DFT results

compound & symmetry & case & theory & remark & result \\
\hline
interstitial O near the interface of amorphous HfO2 on monolayer WS2 & - & 0.1 Å into the monolayer WS2 from interface 1, bonded to 1 S at charge 0, bonded to 1 H + 1 Hf at charge -2, Fermi level at the VBM of monolayer WS2, against O2 molecules & HISS & one site in one model; not checked against measurements & formation energy (charge 0) -0.52 eV; formation energy (charge -1) 1.53 eV \\
near-interface oxygen interstitial in HfO2/SiO2/strained Si0.75Ge0.25(001) (lattice-matched in plane to Si) & - & 6.6 Å into the Si0.75Ge0.25 from interface 4, the lower (001) face of Si0.75Ge0.25 against SiO2, bonded to 2 Si at charge 0 & HSE06 & one site in one model & net spin moment (charge state 0) 0.00 μB; length of the O atom's shortest bond, to Si (charge state 0) 1.615 Å; intrinsic atomic orbital (IAO) charge of the O atom (charge state 0) -0.92 e \\
clean hexagonal 4H-SiC(11-20) & - & Si atom (in C4H12NSi; bonded to 2 C and N, and to C of the surface) of reacted SiMe3(NMe2) (split into C4H12NSi (on C and Si) and CH3 (on Si)), coverage 0.93 per nm² & HSE06 ΔSCF on r2SCAN+rVV10 geometries & its lab check passed, but had no case like this; other products may be lower & core-level Si 2p3/2 binding energy (from the vacuum level of the adsorbate-free surface, calibrated to one measured line) 106.86 eV; core-level Si 2p3/2 binding-energy shift (relative to the substrate's own line) 1.29 eV \\
a single Pt adatom on graphene under 1.5% of biaxial tension & - & - & transition-state theory on rev-vdW-DF2 with r2SCAN+rVV10's prefactor & the same calculation in r2SCAN+rVV10 missed its lab check on barriers; only a scale, as the barrier is under 3 kT & rate per path of hopping in the easiest direction (400 °C) 1.4e+11 s⁻¹ \\
wurtzite GaN & P63mc & F on N's site next to Ge on Ga's site, net spin 0 μB at charge +3 and 1 μB at charge +2 & DD-r2SCAN & one charge is never the lowest (negative U); the pair isn't bound at some charges; such values missed their lab check & relaxation energy (charge +3, from the geometry of charge +2) 1.45 eV \\
tantalum nitride & P-6m2 & Br_i center, Br takes a site of N and pushes that atom out, under 1 bar of Br2, if no compound forms & RPBE on rescaled r2SCAN geometries & not checked against measurements; the small cell strains the interstitial, raising its energy & log10 of the solubility in Br atoms per host atom (100 °C) -161.7; log10 of the solubility in Br atoms per host atom (400 °C) -91.9; log10 of the solubility in Br atoms per host atom (800 °C) -59.4 \\
isolated P atom on a single WSe2 layer & - & - & r2SCAN+rVV10 & - & distance to the nearest Se atom (at the easiest hop's saddle) 3.51 Å; height above the clean surface's outermost atom (at the easiest hop's saddle) 3.09 Å; Bader charge (at the easiest hop's saddle) -0.01 e; magnitude of its Hirshfeld spin moment (at the easiest hop's saddle) 2.80 μB \\
the reaction Ni(Me-amd)* → Ni* + Me-amd* on Si-terminated NiSi2(111) precovered with 15.6 Ni per nm² & - & 1.15 nm² cell, Me-amd: N,N'-dimethylacetamidinate & RPBE//rev-vdW-DF2 & the saddle has no imaginary mode on a rigid slab; the clean surface was searched harder than the layer & energy of the transition state less that on the clean surface, both relative to the gas 0.52 eV \\